Calculated properties

formula	case	theory	remark	result
excess La atom in non-crystalline Ru70Ta30	geometry-optimized from the largest cavities, site average	RPBE on r2SCAN geometries	the same calculation in r2SCAN missed its lab check; a learned potential made the glass; single hops understate the barrier to diffusion	lowest single-hop migration barrier 2.25 eV
excess B atom in non-crystalline Ru50Ti50	geometry-optimized from the largest cavities, site average	PBEsol on r2SCAN geometries	the same calculation in r2SCAN missed its lab check; a learned potential made the glass; single hops understate the barrier to diffusion	lowest single-hop migration barrier 0.89 eV
excess Hf atom in non-crystalline TaB2	geometry-optimized from the largest cavities, site average	r²SCAN	this method missed its lab check; a learned potential made the glass; other atoms move most in some hops; some hops don't start from their lowest state; the glass settled further at some sites; single hops understate the barrier to diffusion	lowest single-hop migration barrier 3.17 eV; E_sol(TS) of the lowest-barrier hop, ref. bulk Hf 2.72 eV
excess Ti atom in non-crystalline ZrB2	geometry-optimized from the largest cavities, site average	RPBE on r2SCAN geometries	the same calculation in r2SCAN missed its lab check; a learned potential made the glass; some hops end in hardly any well; single hops understate the barrier to diffusion	lowest single-hop migration barrier 2.26 eV; E_sol(TS) of the lowest-barrier hop, ref. bulk Ti 2.28 eV
excess Ag atom in non-crystalline TiB2	geometry-optimized from the largest cavities, site average	RPBE on r2SCAN geometries	the same calculation in r2SCAN missed its lab check; a learned potential made the glass; the glass settled further at some sites; other atoms move most in some hops; single hops understate the barrier to diffusion	lowest single-hop migration barrier 2.69 eV; E_sol(TS) of the lowest-barrier hop, ref. bulk Ag 4.01 eV
an extra Mg atom in amorphous WSi2	relaxed from the largest voids, mean over sites	RPBE on r2SCAN geometries	the same calculation in r2SCAN missed its lab check; a learned potential made the glass; other atoms move most in some hops; single hops understate the barrier to diffusion	lowest single-hop migration barrier 1.07 eV; E_sol(TS) of the lowest-barrier hop, ref. bulk Mg 1.14 eV